{"compound": "ZnTe", "space_group": "F-43m", "system": "Bi on Zn's site", "method": "DD-RSH-CAM", "remark": "spin-orbit coupling matters here, and is left out; a charge may not be stable", "transition level (−/3−) above Ev [eV]": 2.54, "transition level (−/3−) below Ec [eV]": 0.27}
{"compound": "ordered GeSe₀.₇₅S₀.₂₅", "space_group": "P1̄, triclinic", "system": "Wᵢ defect, an ordered alloy", "method": "r²SCAN+rVV10 with HSE06 band edges", "remark": "a lower state may be missing; spin-orbit coupling matters here, and is left out; less sure for a partly filled d or f shell; a charge may not be stable", "transition level (4+/3+) above Ev [eV]": 0.18, "transition level (4+/3+) below Ec [eV]": 1.28, "triple donor level (3+/2+) above Ev [eV]": 0.37, "triple donor level (3+/2+) below Ec [eV]": 1.08, "double donor level (2+/+) above Ev [eV]": 0.52, "double donor level (2+/+) below Ec [eV]": 0.93}
{"compound": "interstitial Sb in amorphous BN with sp²-hybridized bonding", "system": "mean over cells' lowest sites", "method": "PBEsol on r²SCAN geometries", "remark": "not checked against measurements; the glass is a bond-switching model; inside a band", "triple donor level (3+/2+) above Ev [eV]": -0.24}
{"compound": "ordered Hf₀.₅Zr₀.₅O₂", "space_group": "Pc, monoclinic", "system": "C_{O}-C_{O} associate, an ordered alloy, in its lowest form at each charge", "method": "DFT-r2SCAN", "remark": "its two charges lie on unlike sites or axes; not checked against measurements", "transition level (2+/0) above Ev [eV]": 2.63, "d(ET − EV)/dp, +2/0 level [meV/GPa]": -1, "rate of change with pressure of EC − ET for the (+2/0) level [meV/GPa]": 14}
{"compound": "zircon (ZrSiO₄)", "system": "Hᵢ-Al_{Si} associate, in its lowest form at each charge", "method": "HSEsol", "remark": "the pair may not be bound; not checked against measurements", "transition level (0/2−) above Ev [eV]": 5.29, "d(ET − EV)/dp, 0/-2 level [meV/GPa]": 10, "rate of change with pressure of EC − ET for the (0/-2) level [meV/GPa]": 15}
{"compound": "α-Al₂O₃", "system": "Taᵢ defect, net spin 0 μB at charge +3 and 1 μB at charge +2, in a metastable form at charge +2", "method": "DFT-HSE06", "remark": "one charge is never the lowest (negative U); it has rearranged away from the named sites", "triple donor level (3+/2+) above Ev [eV]": 5.41, "triple donor level (3+/2+) below Ec [eV]": 2.70}
{"compound": "diamond cubic Si", "system": "Crᵢ-Au_{Si} associate, net spin 2 μB at charge +1 and 3 μB at charge 0", "method": "HISS", "remark": "may be a broken-symmetry spin state; this method missed its lab check", "donor level (+/0) above Ev [eV]": 0.37, "donor ionization energy (+/0) [eV]": 1.06}
{"compound": "rhombohedral LaAlO₃", "space_group": "R3̄c, rhombohedral", "system": "Zr_{La} defect", "method": "DFT-HSE06", "remark": "less sure for a partly filled d or f shell; r2SCAN misplaces the host's 4f levels; the host's gap may be too narrow; this method missed its lab check", "donor level (+/0) above Ev [eV]": 4.48, "donor ionization energy (+/0) [eV]": 1.00}